Calculations on a reconstructed hydroxylated tetragonal SrTiO3(001), SrO-terminated, with OH bridging two Sr and lattice OH, after adsorbing 0.8 HF per nm² (in-plane supercell area: 1.21 nm2) with r²SCAN+rVV10 (remark: a rebuilt layer, which a real surface needn't reach; from a provisional projection) yield an avg. ICOHP (O–Sr back bonds, intact), before modification, surface O binding 1 added H of -1.11 eV and a mean ICOHP per intact O–Sr back bond in the modified surface, surface O carrying 1 added H of -0.87 eV.